Calculated properties

Ca2PO3N (Pnma) by r2SCAN -> elastic stiffness C11 196 GPa, elastic stiffness C12 62.3 GPa, elastic stiffness C13 56.2 GPa, elastic stiffness C22 146 GPa, elastic stiffness C23 72.0 GPa, elastic stiffness C33 185 GPa
NH4V(HPO3)2 (Cmc21) by r2SCAN+U+rVV10 -> elastic stiffness C11 196 GPa, elastic stiffness C12 60.0 GPa, elastic stiffness C13 28.4 GPa, elastic stiffness C22 160 GPa, elastic stiffness C23 28.6 GPa, elastic stiffness C33 45.2 GPa
DyIr₃B₂ (P6/mmm, No. 191) by r2SCAN -> elastic stiffness C11 480 GPa, elastic stiffness C12 131 GPa, elastic stiffness C13 207 GPa, elastic stiffness C33 350 GPa, elastic stiffness C44 137 GPa
CaIn₂O₄ (Cmcm, No. 63) by r2SCAN -> elastic stiffness C44 79.7 GPa, elastic stiffness C55 45.0 GPa, elastic stiffness C66 70.7 GPa